SiMe3(NEt2) adsorbed on bare Co(0001), adsorbed without dissociation, 0.68/nm² | vdW-DF2 (remark: the same calculation in r2SCAN+rVV10 missed its lab check; at best metastable, as a reacted form is lower in r2SCAN+rVV10) | adsorption energy (negative if bound) -0.58 eV
amorphous Si3N4 surface with 4.3 NH2 nm⁻² and 4.3 NH nm⁻², WOCl4 adsorbed, in-plane cell area 1.16 nm² | r²SCAN+rVV10 (remark: includes a surface proton's move; one patch of a glass that a learned potential made; the slab has a lower form) | Δμz of the cell on adsorption, with z along the outward normal and positive meaning positive end outward -1.19 e Å | shift in the adsorption energy due to zero-point vibrations 0.05 eV | ΔS_ads (harmonic, 250 °C, 1 bar) -204 J/(mol K)
Ge(100)-2×1 with the dangling bond of every dimer atom saturated by one H, etch step (*Ge)2(*GeH)GeH + HF(g) → (*Ge)2GeHF + *GeH2 (HF breaking the Ge-Ge dimer bond), A_cell = 1.28 nm² | RPBE//r²SCAN+rVV10 (remark: r2SCAN+rVV10 missed its lab check on barriers) | activation energy Ea with respect to the adsorbed reactant state 1.31 eV | ETS (relative to separated reactants) 1.33 eV | ΔE‡_rev 1.31 eV
α-Al2O3 (R-3c), Si on Al's site next to a vacancy of Al, charge +1, spin 3/2, about C3 symmetry, nucleus: Al with 6 O at 1.80 to 2.07 Å, 1.94 Å from the atom with the most spin, mean of 3 alike | HSE06 hybrid DFT (remark: the ground state is unsure) | ²⁷Al nuclear quadrupole coupling constant (NQCC) 2.56 MHz | EFG asymmetry parameter η 0.58 | Voronoi spin population of the atom -0.006 electrons | s-projected spin magnetization within the atom's PAW sphere -0.002 electrons | integrated p spin density inside the atomic PAW sphere -0.003 electrons | d contribution to the site's PAW-sphere spin magnetisation -0.001 electrons
non-crystalline In-Zn oxide of metal composition In:Zn = 1:1, metal with a share of the trapped electrons at interstitial H (charge -1; with two electrons trapped on metals) | r²SCAN ΔSCF (remark: not checked against measurements; a learned potential made the glass; without the cell's charged background, about 0.2 eV higher per unit of positive charge; most sites may ionize in a larger cell; some sites aren't minima in HSE06; most sites include a lasting rearrangement of the glass; most sites are probably less stable than at charge +1) | avg. ΔBE(In 3d) (21 In sites, vs. mean In BE of the defect-free film) -0.30 eV | lower end of the range of In 3d binding-energy shifts ΔEb at 21 In sites (zero at the In mean of the film without defects) -0.82 eV | In 3d chemical shift with respect to the average In 3d binding energy in the defect-free film, highest of 21 sites where that atom is indium 0.01 eV | mean shift in In 3d core-electron binding energy (ΔCEBE) across the 6 sites whose first coordination shell is 3 O, measured from the In average in the defect-free film -0.23 eV | mean shift in In 3d core-electron binding energy (ΔCEBE) across the 10 sites whose first coordination shell is 4 O, measured from the In average in the defect-free film -0.34 eV | mean shift in In 3d core-electron binding energy (ΔCEBE) across the 5 sites whose first coordination shell is 5 O, measured from the In average in the defect-free film -0.30 eV
BCl3 adsorbed on Si0.5Ge0.5(100) terminated by OH at every dimer Si and H at every dimer Ge, on alternating sides of the row, adsorbed without dissociation, 0.82/nm² | rev-vdW-DF2//r²SCAN+rVV10 (remark: not checked against measurements; one random arrangement of the alloy) | adsorption energy (negative if bound) -0.79 eV
a free-standing (010) film of 6 cation layers cut from non-polar orthorhombic (Pbcn) Hf0.5Zr0.5O2, indexed on a 4.9 × 5.7 × 5.2 Å cell, Hf and Zr in alternate planes, with 2 H2O taken up on each face per 26 Å² cell | r²SCAN+rVV10 (remark: not checked against measurements; it may have no barrier to the lower form; sensitive to the arrangement of H; only metastable; the k-mesh can miss a band edge) | bulk-based electron affinity of the surface with the higher vacuum level 1.66 eV | electron affinity measured from the bulk EC to the lower of the two surface vacuum levels 1.08 eV
wurtzite GaN co-doped with Be (25% of cation sites) and Hf (25% of cation sites), stress-free, Ga24Be12Hf12N48 SQS supercell, one configuration | DFT (PBEsol) (remark: not checked against measurements) | a-axis length 3.225 angstrom | c-axis length 4.982 angstrom
hydrogenated amorphous silicon nitride (SiN:H) with 20% H (modelled as Si44N62H26), one CH4 molecule, at one cell's lowest site, centred 2.72 Å from the nearest atom of the undisturbed glass, closest contact H to H 2.21 Å | r²SCAN+rVV10 (remark: not checked against measurements; the glass is a bond-switching model) | dissolution energy (referenced to the free gas, negative if favorable) -0.44 eV | ZPE correction to the solution energy 0.03 eV
elementary step CHCHCHCHCHCC* + * → CCHCHCHCHCC* + H* on Mo(110) | rev-vdW-DF2 (remark: this method missed its lab check) | forward activation barrier from the adsorbed reactant 0.53 eV
non-crystalline In–Ga–Zn oxide with [In]:[Ga]:[Zn] = 2:1:2, O atom (bonded to 2 In, 1 Ga and 1 Zn at 1.82 to 2.40 Å), defect-free quenched configuration #1 | HSE06 on r²SCAN geometries (remark: such values missed their lab check; a learned potential made the glass) | electric quadrupole coupling constant C_Q of the O-17 nucleus 3.49 MHz
Mo(CH3C(CH2)(CH3)N) adsorbed on Si-terminated hexagonal MoSi2(10-11) | RPBE//rev-vdW-DF2 (remark: the same calculation in rev-vdW-DF2 missed its lab check) | formation energy ΔEf with respect to solid molybdenum and gaseous CH4, NH3 and H2 4.19 eV
clean TiN(100) surface, reaction RuCp2 → C10H9Ru* + H* (by C-H scission, with the H going to the surface's N; RuCp2 = bis(cyclopentadienyl)ruthenium) at a full inhibitor layer of acetic acid (bound by AcOH → C2H3O2* + ½ H2; 5.6 per nm²), 10 Pa gas pressure, 1.78 nm² cell | transition-state theory on r²SCAN+rVV10 (remark: not checked against measurements; a higher saddle may lie on the way; with estimated vibrations) | Arrhenius activation energy of the reaction from the adsorbed state at 250 °C 3.50 eV | log10 of the prefactor of the reaction from the adsorbed state in s⁻¹ at 250 °C 12.8 | log10 of the first-order rate constant for reaction of the adsorbed species, in s⁻¹, at 250 °C -21.0 | lg(rf / s⁻¹) per site, reverse reaction excluded, T = 250 °C -28.9
MgO (Fm-3m), Au on Mg's site, in its lowest form at each charge | DD-r²SCAN (remark: the spin is unsure; the supercell may bias an open shell's anisotropy; not checked against measurements) | strain derivative of the defect formation energy, dE_f/dε, for biaxial tension in the (001) plane, q = +1, EF at the VBM -113 meV/% | slope of defect formation energy vs. tensile strain, uniaxial stress along [110], charge +1, Fermi level at the valence band edge -53 meV/%
non-crystalline In-Ga oxide of metal composition In:Ga = 1:1, O vacancy holding one H (charge 0; as H on metal; the missing O was bonded to 3 In and 1 Ga; nearest metals In at 1.6 Å, Ga at 2.2 Å, In at 2.3 Å, In at 3.3 Å and Ga at 3.6 Å) | HSE06 hybrid DFT (remark: not checked against measurements; a learned potential made the glass) | energy relative to the average of the states with one more and one fewer electron (positive means this form is never stable) 0.79 eV
an isolated pair of neutral Br and I atoms, lowest electronic state found, the interaction energy over the bare nuclei's repulsion | scalar-relativistic r²SCAN (remark: not checked against measurements) | interatomic screening function at 0.7 Å separation 0.0243 | interatomic screening function at 0.8 Å separation 0.0169 | interatomic screening function at 0.9 Å separation 0.0119 | interatomic screening function at 1 Å separation 0.00854 | interatomic screening function at 1.1 Å separation 0.00628 | interatomic screening function at 1.2 Å separation 0.00464
clean RuAl(110) surface, surface Ru atom (bonded to H, 6 Al and 4 Ru, and to C of the adsorbate; 0.1 Å above the adsorbate-free surface's top heavy atom; one of 2 alike) beside reacted GaEt3 (split into C2H5Ga (on Al and Ru) and 2 × C2H5 (on Ru)), coverage = 1.00/nm2 | PBEsol ΔSCF on r²SCAN+rVV10 geometries (remark: its lab check passed, but had no case like this; its calibration, in a metal, may not carry over; other products may be lower) | binding energy Eb of the ruthenium 3d5/2 level with respect to the Fermi energy after calibration to one experimental line 278.75 eV
p(2×2) asymmetric-dimer reconstruction of clean Si(100), Si atom (in ClSi; bonded to Cl, and to 3 Si of the surface) of reacted SiCl2 (split into ClSi (on Si) and Cl (on Si)), coverage = 0.85/nm2 | PBEsol ΔSCF on r²SCAN+rVV10 geometries (remark: not checked against measurements; other products may be lower) | Si 2p3/2 core-level shift with respect to Si bound to 2 Cl atoms in gaseous SiCl2 -3.70 eV
Al-doped monoclinic HfO2 (P21/c) with Al on 6.25% of cation sites and charge-compensating vacancies on 1.56% of O sites, in-plane cell vectors of the polar phase's (001) plane scaled by -3% biaxial strain, own orientation of lowest energy, one special quasi-random Hf30Al2O63 cell | DFT (PBEsol) (remark: not checked against measurements) | mean static relative permittivity at constant strain 17.4 | zero-frequency out-of-plane permittivity, strain-clamped, with the long axis along the film normal and an in-plane twofold axis 15.2 | mean high-frequency relative permittivity 4.91 | lowest principal static dielectric constant at constant strain 14.5 | middle principal static relative permittivity at fixed strain 18.1 | highest principal component of the static clamped-strain permittivity 19.6
polar orthorhombic HfO2 (space group 29) with cation-site Mg at 3.12% and compensating O vacancies on 1.56% of the O sublattice, (001) layer under equibiaxial strain of -1%, one Hf31MgO63 special quasi-random cell, domain-wall-free switching through Pbcm with oxygen displaced across the cation layers | r2SCAN meta-GGA (remark: not checked against measurements) | activation barrier for ferroelectric switching 169.3 meV per formula unit | reaction energy of polarization switching, E_final − E_initial, without dopant rearrangement -0.1 meV per formula unit | c-axis spontaneous polarization, half the polarization change on switching 67.1 μC cm⁻²
gas-phase dissociation Ge(iPr)Cl3 → Ge(iPr)Cl2 + Cl | ωB97M-V//ωB97X-D3(BJ) (remark: not checked against measurements) | bond cleavage energy at 0 K 4.01 eV
hydroxylated m-ZrO2(-111) slab carrying 4.5 bridging OH per nm², reaction [C6H6N]* + MoCl5 → Cl* + [C6H6N]MoCl4* at a full inhibitor layer of aniline (bound by aniline + OH* → C6H6N* + H2O; 2.3 per nm²), in-plane cell area 1.33 nm² | optB88-vdW//r²SCAN+rVV10 (remark: not checked against measurements; from a constrained structure, not a true saddle) | apparent activation energy relative to the separated reactants -1.28 eV | reaction barrier from the adsorbed state 0.57 eV
vertical heterostructure of one WS2 monolayer on one polar α-In2Se3-type Ga2S3 monolayer, 2×2 top layer, 30° interlayer rotation, √3×√3 polar bottom layer strained to fit, its intrinsic dipole pointing away from WS2 above its sixfold side | optB86b-vdW (remark: not checked against measurements) | interlayer E_bind 18.95 meV/Å² | vertical separation between the closest atomic planes of neighboring layers 3.320 angstrom | ΔV (vacuum above minus vacuum below) -1.351 V
Al3Zr (Pm-3m), randomly placed Zr vacancies, 5.8 per 100 lattice sites, or 23% of the Zr sites | r²SCAN on PBEsol geometries | N(EF) 0.30 states/(eV atom)
gaseous CoH, name: cobalt monohydride | binary-encounter-Bethe (BEB) theory on Hartree-Fock orbitals with an ωB97M-V threshold (remark: not checked against measurements; Hartree-Fock's electronic state may differ from DFT's) | maximum total electron-impact ionization cross section 4.08 Å² | electron energy at which the ionization cross section peaks 60 eV
cleavage of the W–O bond by the oxygen atom of NH2OH in a WO2(OH)-OWO2OH cluster representing WO3 in water, pathway with the entering group first bound to the metal, at 1 M etchant with 3 more explicit waters | r²SCAN-D4/SMD//B3LYP-D4 (remark: this method missed its lab check; no saddle was found, so a constrained structure stands in for it; in ωB97M-V/SMD it lies below a neighboring minimum, so is no barrier from that side; includes the metal's uptake of water; the metal may hold too few waters; forms with a further bridge, which can be much lower, were left out) | Gibbs free energy change from the isolated reactants to transition state 3 (tungsten–oxygen bond scission) at 25 °C -10.0 kJ mol⁻¹
non-crystalline In-Ga oxide of metal composition In:Ga = 3:1, O atom (neighbours Ga at 2.01 Å (which has 5 O), In at 2.18 Å (6 O), In at 2.18 Å (5 O), In at 2.19 Å (6 O); 3.07 Å from the defect) at an O vacancy (charge +2; the missing O was bonded to 3 In and 1 Ga; nearest metals Ga at 1.9 Å, In at 2.3 Å, In at 2.5 Å, In at 2.5 Å and In at 3.4 Å) | HSE06 ΔSCF on r²SCAN geometries (remark: not checked against measurements; a learned potential made the glass; includes a lasting rearrangement of the glass; without the cell's charged background, about 0.2 eV higher per unit of positive charge) | oxygen 1s core-level binding energy minus its mean value in the film without defects 0.16 eV
an N dangling bond (backed by two Si) near the interface of Si3N4 on the polar faces of GaN, 5.5 Å into the amorphous Si3N4 from interface 1, the Ga face, (0001), of GaN against Si3N4, total charge 0, reaction: N• + H2 → N-H + H | HSE06 hybrid DFT (remark: one path at one site in one model; an end point may not be fully relaxed; not checked against measurements) | energy of the initial state with respect to the neutral dangling bond plus free H2 1.11 eV | ΔE_rxn (separated reactants → separated products) -0.23 eV
HfO2/SiO2/strained-Si0.75Ge0.25(001) stack (Si in-plane lattice parameter), mean line of the regular O atoms inside the amorphous SiO2 on the channel's lower face in a stack | PBEsol ΔSCF on HSE06 geometries (remark: one small model of the interface; the alloy is an ordered stand-in; includes this model's interface dipole) | EB(O 1s) vs. Si0.75Ge0.25 VBM, calibrated on one measured line 532.70 eV
surface reaction Ti(CH3)Cl3(ads) + H(ads) → TiCl3(ads) + CH4(ads) on γ-TiAl(110), Al-terminated | harmonic transition-state theory on optB88-vdW//rev-vdW-DF2 (remark: the same calculation in rev-vdW-DF2 missed its lab check on barriers; a much lower path may exist) | log10 of the site-normalized forward rate constant in s⁻¹ at unit coverages, 200 °C -1.9 | log10 of the site-normalized forward rate constant in s⁻¹ at unit coverages, 300 °C 0.9 | log10 of the site-normalized forward rate constant in s⁻¹ at unit coverages, 400 °C 2.8 | base-10 logarithm of the per-site reverse rate constant in s⁻¹ at 300 °C and unit coverages 0.3
Ti(CH3)2Cp adsorbed on Si-terminated TiSi(210) (axes b < c < a) | r²SCAN+rVV10//rev-vdW-DF2 (remark: the same calculation in rev-vdW-DF2 missed its lab check) | formation energy relative to Ti(s), CH4(g) and H2(g) 5.14 eV
Sc-doped monoclinic Hf0.25Zr0.75O2 (P21/c) with Sc on 6.25% of cation sites and charge-compensating vacancies on 1.56% of O sites, stress-free, Zr23Hf7Sc2O63 SQS supercell, one configuration | HSE06 hybrid DFT | mean static relative permittivity at constant strain 18.5 | lowest principal static dielectric constant at constant strain 15.8 | middle principal static relative permittivity at fixed strain 19.1 | highest principal component of the static clamped-strain permittivity 20.5